compound	symmetry	system	theory	result
rhombohedral YSc2In2N5	#166	+0.8% (0001) biaxial strain	DFT-PBEsol	lattice parameter a 3.306 Å; cell parameter along the c axis 39.61 Å; ρ_calc 6.357 g cm⁻³; nearest-neighbor distance averaged over all atoms 2.302 Å; shortest center-to-vertex distance in the Y coordination polyhedron 2.381 Å; distance from Y to its farthest first-shell neighbor 2.381 Å
Eu2ZnSe3	I4/mmm	-	DFT-r2SCAN	theoretical energy gap 0.00 eV
monoclinic ordered AlTa0.5Nb0.5O4	#8	+3.6% (001) biaxial strain	r2SCAN+D3(BJ)-ATM	energy difference ΔE with respect to the unstrained lattice 35.77 meV per atom; mean biaxial stress (tension positive) 12.57 GPa
tetragonal CoRhAl2	#123	-	LDA (VWN)	DOS within ~0.2 eV of EF 0.434 states/eV per atom; mean Fermi speed 3.100 10⁵ m/s; largest on-site spin moment 0.000 μ_B